Compound	Symmetry	Case	Method	Computed E_g^dir [eV]	observed
Ba2ZrTiO6	P4mm	+1% uniaxial strain along [100]	PBE	2.554	-
Sn2SSe3	P-3m1	-1% uniaxial strain along [1-100]	HSE06@PBE	1.467	-
potassium selenide (K2Se3)	Cmc2_1, #36	ε_biax = -3% in the (010) plane	GW (G₀W₀@PBE)	1.516	-
B3N2P	C2/m, #12	-	PBE+D2	1.080	-
MgGeP2	Pna2_1, #33	-	PBEsol	1.543	MgGeP2 (sphalerite, F-43m): band gap = 2.0 eV
ordered Ga0.5Al0.5As0.5Sb0.5	Pmm2, #25	-	PBE	0.328	-
scandium gallium oxide (ScGaO3)	C2/c, #15	-	LDA	2.791	-
Cd6SSe2Te3	Cm, #8	-	PBE	0.275	-